DFT results

Q: What does r2SCAN with HSE06 band edges give for S on O's site in monoclinic Dy2O3 (C2/m) (site 2a at 0 0 0) (remark: further charges may be stable; 4f levels left out)?
A: The transition level above valence band (+3/+2) is 0.47 eV, the transition level below conduction band (+3/+2) is 5.09 eV, the transition level above valence band (+2/+1) is 0.77 eV, the transition level below conduction band (+2/+1) is 4.79 eV, the transition level above valence band (+1/0) is 0.85 eV and the transition level below conduction band (+1/0) is 4.71 eV.

Task: estimate the r2SCAN+rVV10 result for trigonal Bi4As2Se3 (0001) (#164) (top layer Se, then Bi).
Answer: surface energy 0.16 J/m2

Q: What does DFT-r2SCAN give for a dilute P solute in orthorhombic HfCoSi (#62) (remark: it replaces Si)?
A: The heat of solution at saturation is 0.03 eV and the change of volume is -2.7 Å³ per solute atom.

Q: What does r2SCAN with HSE06 band edges give for nitrogen at the sulfur position in pyrite-type RuS2?
A: The transition level above valence band (+1/0) is 0.74 eV, the transition level below conduction band (+1/0) is 1.00 eV, the transition level above valence band (0/-1) is 0.96 eV and the transition level below conduction band (0/-1) is 0.78 eV.